SnTe (space group Pnma), (100)-plane biaxial strain: +2.4%, cell clamped out of plane | r2SCAN+rVV10 | computed band gap: 0.73 eV [experiment: unstrained SnTe (Fm-3m): band gap 0.18 eV]
IrLu4O12Sc2 (space group P1) | DFT-r2SCAN | computed band gap: 0.80 eV
ZnAlSbSe (space group R3m) | r2SCAN+SOC | computed band gap: 0.40 eV
sulvanite-type Cu3TaS4 (space group P-43m) | DFT-HSE06 | computed band gap: 2.93 eV [experiment: band gap 2.75 eV (sulvanite)]
Al2As7Ga4In (space group R3m), at the lattice parameters of InGa4Al2P7 | DFT-r2SCAN | computed band gap: 1.15 eV
CaTiBr5 (space group C2/c) | HISS | computed band gap: 3.77 eV
CaInPb (space group P63/mmc), P = 2 GPa | DFT-HSE06 | computed band gap: 0.00 eV
Ga2PAs (space group Cm), +2% biaxial strain in the (010) plane | evGW0@r2SCAN | computed band gap: 1.80 eV [experiment: unstrained GaP0.5As0.5 (alloy, F-43m): band gap 2.05 eV]
AuDyPd4 (space group F-43m) | DFT-r2SCAN | computed band gap: 0.00 eV
AsBaO6Sb (space group P312) | evGW0@r2SCAN | computed band gap: 5.91 eV
C10H8N2S (space group P-1) | rVV10 | computed band gap: 2.87 eV
Al4NP2Sb (space group Amm2), +3% shear strain between [010] and [001] | DFT-HSE06 | computed band gap: 0.00 eV